r2SCAN with HSE06 band edges run on TaSi2 contact to Si(100), with B segregation (remark: this method failed its lab check) finished: electron barrier = 0.57 eV, hole barrier = 0.55 eV
r2SCAN+rVV10 with HSE06 band edges run on Pt(111) in contact with In2O3(0001) (corundum type) finished: electron barrier = 0.71 eV
r2SCAN with HSE06 band edges run on ZrRh3 contact to AlN(000-1) (remark: this method failed its lab check) finished: electron barrier = 2.38 eV, hole barrier = 3.23 eV
r2SCAN+rVV10 with HSE06 band edges run on 1L-ZrSe2 in contact with NbC(100) (remark: this method failed a lab check: a barrier's change between two contacts, against spectra) finished: electron barrier = 0.222 eV, hole barrier = 0.82 eV
r2SCAN+rVV10 with HSE06 band edges run on YSi(111) [Cmcm] on a Bi2MoO6(110) [Pca21] substrate (remark: this method failed a lab check: a barrier's change between two metals on one substrate) finished: electron barrier = 0.07 eV, hole barrier = 2.97 eV
r2SCAN+rVV10 with HSE06 band edges run on Bi(0001) in contact with orthorhombic perovskite-type LaInO3(100) finished: electron barrier = 1.69 eV
r2SCAN+rVV10 with HSE06 band edges run on 1L-WSi2N4 in contact with Ta2Se (remark: this method failed a lab check: a barrier's change between two contacts, against spectra) finished: electron barrier = 0.887 eV, hole barrier = 1.807 eV
r2SCAN with hybrid band edges run on GaN with an Er2Mg2O5 overlayer (remark: a learned potential made the glass; this method failed a lab check: barrier for electrons; 4f levels left out) finished: electron barrier = 0.992 eV
r2SCAN+rVV10 with HSE06 band edges run on Cd(0001) in contact with wurtzite-type BeO(10−10) finished: electron barrier = 4.85 eV
r2SCAN+rVV10 with HSE06 band edges run on TiN(001) in contact with fluorite-type SrF2(110) finished: electron barrier = 2.10 eV
r2SCAN with HSE06 band edges run on TaRu contact to α-Ga2O3(0001) (remark: this method failed its lab check) finished: electron barrier = 0.13 eV, hole barrier = 4.49 eV
r²SCAN run on CoSi2(001)//Si0.5Ge0.5(001) interface, S on Ge/Si site, 1.62×10¹⁴ atoms/cm² (remark: another sort of site lies lower; a nearly equal site gives another shift; the Fermi level reaches a band edge; a lone dopant may differ; an idealized interface; this method failed its lab check) finished: electron barrier = 0.56 eV, hole barrier = 0.04 eV
r2SCAN+rVV10 with HSE06 band edges run on VRh3(111) [Pm-3m] on a WS2(0001) [P63/mmc] substrate (remark: this method failed a lab check: a barrier's change between two metals on one substrate) finished: electron barrier = 0.56 eV, hole barrier = 0.94 eV
r2SCAN+rVV10 with HSE06 band edges run on CoSi(111) [P213] on a BaAu2O4(100) [I41/a] substrate (remark: this method failed a lab check: a barrier's change between two metals on one substrate) finished: electron barrier = 1.96 eV, hole barrier = 1.04 eV
r2SCAN with HSE06 band edges run on YGa contact to AlGaN2(000-1) (remark: this method failed its lab check) finished: electron barrier = 1.67 eV, hole barrier = 2.51 eV
r2SCAN+rVV10 with HSE06 band edges run on Ta2C(01-11) [P-3m1] on a SrTiO3(110) [Pm-3m] substrate (remark: this method failed a lab check: a barrier's change between two metals on one substrate) finished: electron barrier = 0.03 eV, hole barrier = 3.30 eV